Computed values

compound & space group & case & theory & remark & result \\
\hline
YbGa & Pm-3m, #221 & - & PET-OMat-S (machine-learned potential) & - & polycrystalline P-wave velocity 3.200 km s⁻¹; transverse sound velocity v$_t$ of the polycrystalline aggregate 1.568 km s⁻¹; Debye temperature from elastic constants 187.5 K \\
rhombohedral BaTiO$_3$ & R3m, #160 & point defect Ge$_{\mathrm{O}}$, 1 in every 21 substituted & r2SCAN+D3(BJ) & - & total spin moment m$_s$ of the cell 2 μB; largest atomic spin magnetic moment 0.668 μB \\
Ca$_4$GeTeSe$_4$ & I4/m, #87 & - & DFT-HSE06 & - & volume 26.7 Å^3/atom \\
Ba$_2$GeNAs & P2$_1$/m, #11 & (010) face, t$_{film}$ = 4.2 Å & DFT-PBEsol & - & surface energy γ 0.44 J m⁻² \\
Nb$_6$CN$_2$ & P312, #149 & point defect F$_{\mathrm{N}}$ (site 2 of 2), 1 in every 6 substituted & DFT-r2SCAN & - & electronic DOS in a window of about ±0.4 eV centered on the Fermi energy 0.381 states/eV per atom \\
D022 WNi$_3$ & - & - & MEAM (force field) & - & polycrystalline shear modulus in the Voigt-Reuss-Hill approximation 95.05 GPa; Young's modulus (Voigt–Reuss–Hill average) 259.3 GPa; elastic stiffness constant C$_{11}$ 375.9 GPa; elastic stiffness constant C$_{12}$ 319.7 GPa; elastic stiffness constant C$_{13}$ 259.5 GPa; elastic stiffness constant C$_{33}$ 431.5 GPa \\
PdRh3Ni4As2P2 & I4mm & - & DFT-PBEsol & - & polycrystalline P-wave velocity 5.709 km s⁻¹; transverse sound velocity v$_t$ of the polycrystalline aggregate 2.691 km s⁻¹; Debye temperature from elastic constants 388.8 K \\
Cd2ZnSeTe2 & Cm & P substituting for Se, 1 in 6 & DFT-PBEsol & - & energy of substitution 1.65 eV \\
RuB2 & Pmmn & - & rSCAN & - & electronic DOS in a window of about ±0.4 eV centered on the Fermi energy 0.231 states/eV per atom \\
Cu2HgSnS4 & I-42m & Ni substituting for Hg, 1 in 4 & TM & doubtful: the moment doesn't fit the electron count, so bands are partly filled on this k-mesh & total spin moment m$_s$ of the cell 1.577 μB; largest atomic spin magnetic moment 0.970 μB \\
La$_3$Ag$_2$NiGa$_3$ & P-62m, #189 & - & DFT-r2SCAN & - & electronic DOS in a window of about ±0.4 eV centered on the Fermi energy 0.667 states/eV per atom \\
GaAl$_6$P$_2$As$_5$ & R3m, #160 & neutral point defect V$_{\mathrm{As}}$ (site 3 of 5), cell size N$_{atoms}$ = 42 & BEEF-vdW & doubtful: the moment doesn't fit the electron count, so bands are partly filled on this k-mesh & computed maximum gap around the Fermi energy 0.251 eV; computed HOMO-LUMO gap 0.000 eV \\